Relaxed structures from a DFT study of randomly placed Co atoms on Si sites in Co2Si (Pnma); 3.1 per 100 lattice sites, or 9% of the Si sites, begun with parallel moments

They can include metastable forms, forms that only their symmetry keeps from distorting, and reference structures, such as a clean host or a free molecule. Many lattices were held, and may come from another functional. Learned potentials proposed many of the starting structures, and made any amorphous part.

A periodic cell (134 Co and 58 Si atoms, net moment 64.8 μB), relaxed in PBEsol with the lattice free:
192
Lattice="-9.5925 -3.6785 -6.9679 -9.6024 3.6777 6.9819 0.0056 11.0313 -6.9733" pbc="T T T"
Co -11.803 8.272 -11.989
Co -7 8.27 -11.983
Si -8.136 6.445 -11.183
Co -10.415 6.436 -10.912
Co -8.756 4.612 -9.996
Co -13.558 8.272 -10.003
Co -8.752 8.27 -10.001
Si -11.047 4.61 -9.724
Si -11.04 8.264 -9.734
Si -6.244 8.269 -9.715
Co -7.405 2.723 -8.878
Co -12.177 6.436 -8.916
Co -7.375 6.437 -8.917
Co -9.786 2.786 -8.519
Co -14.579 6.435 -8.489
Co -9.775 6.43 -8.492
Co -4.983 6.436 -8.487
Co -14.574 10.111 -8.488
Co -9.783 10.081 -8.533
Co -4.981 10.113 -8.492
Co -8.672 0.907 -7.728
Si -13.438 4.589 -7.702
Si -8.638 4.606 -7.687
Si -13.436 8.278 -7.703
Si -8.63 8.264 -7.705
Si -3.85 8.275 -7.684
Co -11.152 0.913 -7.42
Co -11.159 4.59 -7.42
Co -6.361 4.599 -7.419
Co -15.951 8.275 -7.407
Co -11.156 8.272 -7.427
Co -6.36 8.273 -7.417
Co -8.007 -0.942 -6.514
Co -12.819 2.75 -6.515
Co -8.02 2.765 -6.51
Co -12.836 6.432 -6.529
Co -8.023 6.437 -6.51
Co -3.219 6.437 -6.505
Co -17.615 10.103 -6.506
Co -12.815 10.116 -6.508
Co -8.018 10.101 -6.512
Co -3.228 10.112 -6.513
Si -10.518 -0.913 -6.253
Si -10.501 10.126 -6.276
Si -10.522 2.735 -6.249
Si -5.742 2.758 -6.219
Si -15.356 6.434 -6.209
Si -10.564 6.431 -6.235
Si -5.752 6.436 -6.231
Si -15.324 10.115 -6.227
Si -5.744 10.106 -6.221
Si -0.942 10.106 -6.241
Co -9.406 8.273 -5.45
Co -9.408 -2.765 -5.444
Co -9.395 0.914 -5.422
Co -14.185 4.624 -5.411
Co -9.408 4.594 -5.445
Co -4.608 4.598 -5.438
Co -14.174 8.241 -5.399
Co -4.61 8.272 -5.432
Co -11.803 0.918 -5.006
Co -7.002 0.92 -5.013
Co -16.592 4.556 -5.031
Co -11.799 4.561 -5.04
Co -7.007 4.589 -5.009
Co -2.206 4.597 -5.01
Co -16.587 8.309 -5.024
Co -11.78 8.301 -5.049
Co -7.012 8.277 -5
Co -2.208 8.273 -5.017
Co -11.794 11.922 -5.04
Co -7.007 11.956 -5.007
Si -12.95 -0.921 -4.214
Si -8.14 -0.928 -4.216
Si -12.953 2.746 -4.214
Si -8.142 2.765 -4.209
Si -3.349 2.767 -4.21
Co -17.698 6.436 -4.23
Co -12.9 6.44 -4.224
Si -8.141 6.427 -4.22
Si -3.354 6.434 -4.214
Si -12.916 10.096 -4.184
Si -8.14 10.118 -4.21
Si -3.348 10.114 -4.214
Co -10.424 -0.927 -3.945
Co -5.614 -0.915 -3.908
Co -15.23 2.749 -3.921
Co -10.424 2.76 -3.936
Co -5.629 2.761 -3.922
Co -15.208 6.433 -3.906
Co -10.428 6.426 -3.943
Co -5.63 6.434 -3.933
Co -0.807 6.438 -3.92
Co -15.206 10.112 -3.918
Co -10.424 10.123 -3.934
Co -5.628 10.113 -3.928
Co -8.748 0.918 -3.051
Co -8.791 8.27 -3.055
Co -13.565 0.915 -3.03
Co -3.98 0.931 -3.023
Co -18.348 4.58 -3.04
Co -13.594 4.582 -3.026
Co -8.778 4.6 -3.027
Co -3.967 4.598 -3.029
Co -13.583 8.283 -3.011
Co -3.965 8.275 -3.032
Co -13.564 11.942 -3.018
Co -8.776 11.958 -3.035
Si -11.083 4.606 -2.779
Si -11.069 11.979 -2.764
Si -15.844 0.917 -2.74
Si -11.021 0.917 -2.743
Si -6.26 0.928 -2.728
Si -15.886 4.6 -2.745
Si -6.247 4.597 -2.746
Si -1.431 4.59 -2.734
Si -15.878 8.265 -2.744
Co -11.097 8.27 -2.732
Si -6.242 8.274 -2.748
Si -6.236 11.953 -2.741
Co -12.184 -0.922 -1.957
Co -12.185 2.758 -1.958
Co -2.586 2.753 -1.958
Co -7.387 6.439 -1.955
Co -2.584 6.438 -1.969
Co -7.381 10.117 -1.952
Co -7.399 -0.891 -1.927
Co -2.593 -0.92 -1.932
Co -7.406 2.736 -1.915
Co -16.999 2.777 -1.911
Co -12.213 6.41 -1.914
Co -12.19 10.146 -1.92
Co -0.196 2.711 -1.552
Co -9.814 6.47 -1.564
Co -9.807 10.088 -1.566
Co -14.585 2.755 -1.526
Co -9.799 2.799 -1.547
Co -4.985 2.76 -1.518
Co -14.595 6.433 -1.506
Co -4.985 6.435 -1.523
Co -9.782 13.786 -1.522
Co -8.677 0.924 -0.755
Si -8.657 8.276 -0.751
Si -18.235 0.899 -0.717
Si -13.439 0.916 -0.736
Si -3.847 0.923 -0.719
Si -13.459 4.59 -0.716
Si -8.65 4.619 -0.729
Si -3.84 4.596 -0.732
Si -13.43 8.279 -0.721
Si -8.646 11.95 -0.737
Co -11.155 0.922 -0.458
Co -1.572 0.915 -0.45
Co -11.169 4.604 -0.452
Co -6.372 4.605 -0.45
Co -15.955 0.911 -0.435
Co -6.386 0.921 -0.421
Co -15.981 4.589 -0.416
Co -11.155 8.28 -0.421
Co -6.368 8.275 -0.449
Co -11.159 11.949 -0.438
Co -12.83 2.752 0.444
Co -8.033 6.446 0.447
Co -8.037 10.11 0.431
Co -8.035 2.779 0.46
Co -3.22 2.762 0.458
Co -12.839 6.435 0.469
Si -10.548 2.751 0.733
Si -5.752 2.771 0.741
Si -10.543 6.446 0.741
Si -5.743 6.434 0.733
Si -15.325 2.745 0.757
Si -10.536 10.116 0.752
Co -9.401 0.922 1.545
Co -4.619 0.924 1.526
Co -9.414 4.61 1.525
Co -4.613 4.599 1.535
Co -14.185 0.942 1.58
Co -14.194 4.563 1.57
Co -9.387 8.306 1.57
Co -9.385 11.918 1.567
Co -11.804 4.627 1.934
Co -7.016 4.593 1.962
Co -12.92 2.757 2.743
Si -8.15 2.762 2.766
Si -8.154 6.413 2.755
Co -10.433 2.761 3.028
Co -5.634 2.76 3.04
Co -10.432 6.432 3.047
Co -8.778 4.591 3.949
Si -11.079 4.575 4.207
Co -7.384 2.753 5.025

A periodic cell (134 Co and 58 Si atoms, net moment 66.4 μB), relaxed in PBEsol with the lattice free:
192
Lattice="4.7974 -11.032 0.0075 9.598 7.3561 0.0156 0.0226 0.0004 13.9497" pbc="T T T"
Co 6.391 2.756 0.447
Co 6.372 -8.271 0.464
Co 6.376 -4.597 0.463
Co 11.168 -4.6 0.455
Co 1.563 -0.908 0.46
Co 6.381 -0.92 0.455
Co 11.156 -0.927 0.478
Co 11.184 2.759 0.486
Si 3.851 -8.27 0.744
Si 8.661 -4.599 0.748
Si 3.846 -0.911 0.741
Si 8.676 -0.911 0.738
Si 3.856 2.757 0.723
Si 8.71 2.75 0.703
Si 8.649 6.427 0.749
Si 3.872 -4.594 0.756
Co 4.985 -10.108 1.535
Co 4.988 -6.439 1.535
Co 4.987 -2.748 1.529
Co 4.989 0.922 1.529
Co 9.805 -6.411 1.57
Co 9.803 -2.793 1.586
Co 9.792 0.925 1.575
Co 9.795 4.593 1.565
Co 7.402 4.561 1.937
Co 7.385 -6.434 1.966
Co 2.59 -2.758 1.971
Co 7.385 -2.75 1.966
Co 12.194 -2.724 1.956
Co 2.586 0.912 1.962
Co 7.391 0.921 1.957
Co 12.188 0.924 1.991
Si 6.25 2.743 2.743
Si 6.237 -8.279 2.759
Si 6.242 -4.593 2.756
Co 11.082 -4.596 2.756
Si 1.444 -0.92 2.76
Si 6.252 -0.918 2.753
Si 11.053 -0.905 2.788
Si 11.055 2.763 2.798
Co 3.974 -4.597 3.049
Co 3.972 -0.923 3.037
Co 3.963 2.754 3.016
Co 3.967 -8.273 3.053
Co 8.777 -4.591 3.059
Co 8.768 -0.913 3.052
Co 8.763 2.758 3.061
Co 8.757 6.436 3.054
Co 5.614 -10.117 3.947
Co 10.439 -6.457 3.935
Co 5.636 -6.434 3.945
Co 5.64 -2.752 3.948
Co 5.645 0.919 3.926
Co 10.427 -2.741 3.967
Co 10.422 0.923 3.966
Co 10.406 4.602 3.961
Si 3.364 -6.435 4.235
Si 8.146 -6.439 4.227
Si 3.358 -2.762 4.227
Si 12.919 -2.774 4.23
Si 8.129 -2.737 4.225
Si 3.365 0.91 4.223
Si 8.136 0.924 4.237
Si 8.109 4.607 4.226
Co 7.001 -8.285 5.01
Co 2.222 -4.594 5.021
Co 7.014 -4.592 5.013
Co 2.211 -0.925 5.012
Co 11.817 -0.915 5.042
Co 11.775 -4.629 5.093
Co 6.996 -0.881 5.066
Co 6.975 2.757 5.103
Co 9.391 -4.57 5.428
Co 4.606 -0.947 5.429
Co 4.586 2.755 5.386
Co 4.611 -8.285 5.454
Co 4.622 -4.597 5.463
Co 9.422 -0.912 5.461
Co 9.416 2.768 5.452
Co 9.409 6.439 5.462
Si 5.758 -10.112 6.248
Si 5.746 -6.449 6.242
Co 5.721 0.924 6.231
Co 10.495 -6.435 6.25
Si 5.754 -2.765 6.251
Si 10.524 -2.754 6.29
Si 10.561 0.926 6.26
Si 10.56 4.604 6.259
Co 8.03 -6.452 6.529
Co 3.243 -6.433 6.529
Co 3.239 -2.76 6.532
Co 12.819 -2.751 6.541
Co 8.036 -2.745 6.537
Co 3.24 0.911 6.524
Co 8.023 0.926 6.553
Co 8.006 4.604 6.554
Co 6.404 -8.278 7.434
Co 6.397 -4.605 7.417
Co 1.588 -0.915 7.424
Co 6.372 -0.927 7.442
Co 11.178 -0.909 7.444
Co 11.175 2.763 7.437
Co 11.176 -4.58 7.457
Co 6.399 2.756 7.452
Si 3.855 -8.275 7.714
Si 3.854 -4.599 7.72
Co 8.702 -4.607 7.736
Si 3.88 -0.908 7.705
Si 8.659 -0.909 7.724
Si 3.921 2.742 7.669
Si 8.682 2.766 7.721
Si 8.663 6.45 7.729
Co 5.002 -10.103 8.509
Co 4.999 -6.439 8.51
Co 4.991 -2.764 8.514
Co 5.008 0.916 8.539
Co 9.796 0.921 8.518
Co 9.798 4.61 8.514
Co 9.823 -6.467 8.563
Co 9.806 -2.727 8.553
Co 7.427 -6.411 8.899
Co 2.603 -2.754 8.932
Co 7.416 -2.791 8.91
Co 2.604 0.921 8.933
Co 12.202 -2.747 8.962
Co 7.402 0.913 8.953
Co 12.201 0.927 8.951
Co 7.409 4.604 8.963
Si 6.267 -8.269 9.732
Si 6.273 -4.602 9.727
Si 11.046 -4.59 9.748
Si 1.467 -0.908 9.723
Si 6.268 -0.932 9.745
Si 11.07 -0.912 9.749
Si 11.063 2.764 9.73
Si 6.275 2.749 9.762
Co 3.988 -8.264 10.023
Co 3.987 -4.597 10.03
Co 8.775 -4.599 10.04
Co 3.983 -0.928 10.023
Co 8.78 -0.925 10.023
Co 3.983 2.756 10.008
Co 8.777 2.759 10.013
Co 8.788 6.45 10.025
Co 5.656 -10.107 10.923
Co 5.646 -6.435 10.915
Co 10.453 -6.435 10.938
Co 5.642 -2.767 10.918
Co 10.458 -2.749 10.94
Co 5.648 0.908 10.926
Co 10.468 0.927 10.913
Co 10.468 4.601 10.909
Si 3.36 -6.429 11.211
Si 8.172 -6.441 11.212
Si 3.357 -2.762 11.209
Si 8.166 -2.765 11.21
Si 12.967 -2.74 11.214
Si 3.369 0.912 11.197
Si 8.192 0.91 11.215
Si 8.196 4.61 11.217
Co 7.036 -8.272 11.995
Co 7.033 -4.603 12.005
Co 11.83 -4.59 12.006
Co 2.211 -0.95 12.029
Co 7.034 -0.929 11.996
Co 7.032 2.756 11.993
Co 2.197 -4.594 12.073
Co 11.814 -0.881 12.054
Co 4.638 -8.267 12.428
Co 4.637 -4.596 12.429
Co 9.433 -4.597 12.43
Co 9.425 -0.951 12.415
Co 4.634 -0.924 12.426
Co 4.637 2.756 12.421
Co 9.412 2.76 12.369
Co 9.422 6.474 12.419
Si 5.778 -10.098 13.228
Si 5.784 -6.434 13.222
Si 10.574 -6.439 13.23
Si 5.784 -2.758 13.223
Si 10.572 -2.766 13.239
Si 5.779 0.916 13.224
Co 10.539 0.925 13.217
Co 10.541 4.597 13.213
Co 3.24 -6.428 13.525
Co 8.059 -6.434 13.517
Co 3.237 -2.759 13.523
Co 8.058 -2.761 13.524
Co 12.854 -2.751 13.518
Co 3.254 0.922 13.496
Co 8.06 0.912 13.508
Co 8.065 4.597 13.507

A periodic cell (134 Co and 58 Si atoms, net moment 64.7 μB), relaxed in PBEsol with the lattice free:
192
Lattice="-9.5932 -7.3522 0.0082 -9.5935 7.3526 0.0078 0.0117 0.0004 -13.9493" pbc="T T T"
Co -12.81 -4.587 -13.488
Co -8.025 -4.597 -13.494
Co -17.613 -0.922 -13.488
Co -12.816 -0.916 -13.491
Co -8.021 -0.919 -13.486
Co -3.215 -0.921 -13.494
Co -12.816 2.75 -13.482
Co -8.018 2.765 -13.488
Si -10.529 -4.59 -13.215
Si -15.335 -0.922 -13.208
Si -10.536 -0.915 -13.205
Si -5.743 -0.916 -13.209
Si -15.345 2.755 -13.2
Si -10.536 2.754 -13.213
Si -5.736 2.763 -13.219
Si -10.528 6.429 -13.225
Co -9.402 -6.437 -12.416
Co -14.197 -2.757 -12.407
Co -9.402 -2.755 -12.408
Co -4.61 -2.754 -12.412
Co -14.202 0.918 -12.408
Co -9.397 0.922 -12.41
Co -4.6 0.922 -12.415
Co -9.402 4.595 -12.409
Co -7.009 -2.756 -11.985
Co -11.8 -2.745 -11.994
Co -16.604 0.921 -11.97
Co -11.798 0.917 -11.981
Co -6.991 0.919 -12.003
Co -2.197 0.921 -12.004
Co -11.805 4.586 -11.995
Co -7.005 4.597 -11.982
Si -12.904 -4.6 -11.182
Si -8.142 -4.588 -11.196
Si -17.736 -0.921 -11.187
Si -12.94 -0.91 -11.195
Si -8.116 -0.907 -11.173
Si -3.32 -0.914 -11.192
Si -8.116 2.744 -11.175
Si -12.941 2.752 -11.186
Co -10.425 -4.575 -10.906
Co -15.226 -0.911 -10.908
Co -10.41 -0.916 -10.902
Co -5.611 -0.935 -10.912
Co -10.406 2.747 -10.913
Co -15.224 2.755 -10.907
Co -5.615 2.77 -10.915
Co -10.429 6.429 -10.914
Co -8.788 -6.427 -10.024
Co -8.765 -2.755 -10.004
Co -3.964 -2.767 -10.023
Co -13.543 -2.747 -10.027
Co -13.551 0.919 -10.002
Co -8.748 0.915 -10.001
Co -3.976 0.921 -10.025
Co -8.761 4.593 -10.007
Si -11.039 4.575 -9.751
Si -6.24 -2.771 -9.725
Si -11.048 -2.738 -9.723
Si -15.837 0.927 -9.717
Si -11.033 0.914 -9.722
Co -6.278 0.913 -9.702
Co -1.495 0.93 -9.701
Si -6.216 4.609 -9.712
Co -7.382 -4.596 -8.922
Co -12.212 -4.526 -8.862
Co -7.385 -0.959 -8.898
Co -2.595 -0.958 -8.917
Co -16.979 -0.915 -8.92
Co -12.199 -0.947 -8.888
Co -12.172 2.755 -8.931
Co -7.39 2.791 -8.903
Co -5.014 2.705 -8.552
Co -9.809 6.47 -8.56
Co -9.802 -4.622 -8.533
Co -14.59 -0.876 -8.515
Co -9.777 -0.919 -8.486
Co -5.002 -0.894 -8.524
Co -14.578 2.75 -8.498
Co -9.774 2.749 -8.49
Si -8.669 -6.443 -7.696
Si -8.635 -2.764 -7.7
Si -3.854 -2.77 -7.728
Co -13.484 -2.748 -7.715
Si -13.432 0.928 -7.701
Si -8.598 0.914 -7.715
Si -3.841 0.913 -7.729
Si -8.659 4.617 -7.692
Co -11.174 -2.755 -7.403
Co -6.341 -2.759 -7.407
Co -15.97 0.925 -7.4
Co -11.151 0.913 -7.429
Co -6.329 0.913 -7.387
Co -1.554 0.941 -7.408
Co -11.139 4.579 -7.444
Co -6.357 4.6 -7.418
Co -3.217 -0.931 -6.553
Co -12.832 -4.609 -6.503
Co -8.014 -4.594 -6.525
Co -17.608 -0.912 -6.516
Co -12.827 -0.905 -6.507
Co -8.008 -0.924 -6.507
Co -12.827 2.761 -6.535
Co -8.005 2.756 -6.52
Si -10.529 -4.575 -6.221
Si -15.308 -0.922 -6.238
Si -10.532 -0.918 -6.228
Si -5.724 -0.93 -6.214
Si -10.548 2.734 -6.234
Si -15.322 2.76 -6.219
Si -5.714 2.771 -6.24
Co -10.498 6.44 -6.219
Co -9.379 -6.395 -5.408
Co -14.184 -2.756 -5.409
Co -9.398 -2.755 -5.443
Co -4.555 -2.759 -5.359
Co -9.387 0.917 -5.45
Co -4.572 0.881 -5.396
Co -14.174 0.96 -5.397
Co -9.374 4.561 -5.428
Co -2.169 0.909 -5.068
Co -11.747 4.623 -5.111
Co -11.794 -2.755 -5.001
Co -6.998 -2.756 -5.013
Co -16.589 0.92 -4.996
Co -11.784 0.885 -5.035
Co -6.993 0.921 -5.012
Co -6.992 4.593 -5.008
Si -12.921 -4.588 -4.193
Si -8.134 -4.589 -4.206
Si -17.752 -0.924 -4.222
Si -12.934 -0.925 -4.195
Si -8.139 -0.914 -4.21
Co -3.31 -0.926 -4.239
Co -12.891 2.763 -4.229
Si -8.13 2.753 -4.209
Co -10.418 -4.594 -3.916
Co -15.215 -0.916 -3.93
Co -10.41 -0.919 -3.923
Co -5.604 -0.925 -3.905
Co -15.195 2.763 -3.905
Co -10.419 2.758 -3.934
Co -5.613 2.755 -3.933
Co -10.428 6.432 -3.915
Co -8.759 -6.435 -3.025
Co -13.551 -2.756 -3.016
Co -8.747 -2.754 -3.024
Co -3.979 -2.76 -3.016
Co -13.55 0.916 -3.018
Co -8.762 0.921 -3.029
Co -3.958 0.93 -3.025
Co -8.778 4.592 -3.027
Si -11.057 0.933 -2.76
Si -1.464 0.909 -2.757
Si -11.095 4.59 -2.78
Si -6.235 4.595 -2.751
Si -11.024 -2.753 -2.737
Si -6.264 -2.759 -2.73
Si -15.829 0.914 -2.731
Si -6.241 0.926 -2.742
Co -7.377 -4.604 -1.952
Co -16.976 -0.926 -1.954
Co -7.377 2.762 -1.951
Co -12.165 -4.591 -1.944
Co -12.167 -0.921 -1.947
Co -7.377 -0.909 -1.95
Co -2.593 -0.922 -1.935
Co -12.185 2.759 -1.923
Co -9.773 -4.599 -1.523
Co -14.572 -0.916 -1.523
Co -9.776 -0.913 -1.522
Co -4.981 -0.916 -1.514
Co -14.58 2.755 -1.505
Co -9.778 2.759 -1.529
Co -4.974 2.756 -1.526
Co -9.777 6.43 -1.529
Si -8.64 -6.439 -0.728
Si -13.434 -2.754 -0.718
Si -8.642 -2.754 -0.724
Si -3.86 -2.761 -0.703
Si -13.441 0.917 -0.714
Si -8.641 0.925 -0.724
Si -3.845 0.923 -0.721
Si -8.644 4.594 -0.727
Co -6.363 4.596 -0.451
Co -11.151 -2.752 -0.443
Co -6.368 -2.755 -0.436
Co -15.963 0.914 -0.435
Co -11.157 0.914 -0.447
Co -6.365 0.924 -0.442
Co -1.566 0.925 -0.449
Co -11.163 4.59 -0.45
